harmonic transition-state theory on RPBE//rev-vdW-DF2 predicts that the reaction CH3C(CH2)OH* → CH3C(CH)OH* + H* on Ru(10-15) has a log10 of the rate constant of the forward reaction in s⁻¹ at 200 °C of 7.7, a log10 of the rate constant of the forward reaction in s⁻¹ at 300 °C of 8.6, a log10 of the rate constant of the forward reaction in s⁻¹ at 400 °C of 9.2, a log10 kb (s⁻¹ per site, unit coverages) at 300 °C of 7.0 and a log10 of the reaction probability per gas-surface collision at 300 °C of -1.8.
harmonic transition-state theory on RPBE//rev-vdW-DF2 gives the reaction MoCp(CO)(NO)* → MoCp(CO)* + NO* on Mo(321) (remark: the barrier may be far too high, as the path may not begin at the reactant's lowest pose) a log10 of the rate constant of the forward reaction in s⁻¹ at 200 °C of 8.1, a log10 of the rate constant of the forward reaction in s⁻¹ at 300 °C of 9.0, a log10 of the rate constant of the forward reaction in s⁻¹ at 400 °C of 9.6 and a log10 kb (s⁻¹ per site, unit coverages) at 300 °C of 3.5.
harmonic transition-state theory on rev-vdW-DF2 gives the ε-TaN(10-11) surface reaction Ta(CH3O)2N(ad) + H(ad) → Ta(CH3O)N(ad) + CH3OH(ad) (N termination) (remark: this method missed its lab check on barriers; the saddle is only one stage's, and another may be higher; DFT didn't follow the whole path) a log₁₀(k1/s⁻¹), forward step, per site with θ = 1 for each adsorbed reactant, T = 200 °C of -11.6, a log₁₀(k1/s⁻¹), forward step, per site with θ = 1 for each adsorbed reactant, T = 300 °C of -7.1, a log₁₀(k1/s⁻¹), forward step, per site with θ = 1 for each adsorbed reactant, T = 400 °C of -4.0 and a log10 kb (s⁻¹ per site, unit coverages) at 300 °C of 9.3.
harmonic transition-state theory on RPBE//rev-vdW-DF2 gives the reaction Ni(Cp)* + H* → Ni* + CpH* on Ni/Si-terminated NiSi(111) (remark: the saddle is only one stage's, and another may be higher; DFT didn't follow the whole path) a log₁₀(k1/s⁻¹), forward step, per site with θ = 1 for each adsorbed reactant, T = 200 °C of -3.0, a log₁₀(k1/s⁻¹), forward step, per site with θ = 1 for each adsorbed reactant, T = 300 °C of -0.2, a log₁₀(k1/s⁻¹), forward step, per site with θ = 1 for each adsorbed reactant, T = 400 °C of 1.9 and a log10 kb (s⁻¹ per site, unit coverages) at 300 °C of 5.1.